Calculated properties

| Compound | Space group | Theory | Coupled-cluster CCSD(T) lattice energy E_latt [kJ/mol] |
|---|---|---|---|
| NOF | P2_12_12_1 | CCSD(T) on pairs of molecules (with Hartree-Fock, MP2 and D4 for the rest) | 33.5 |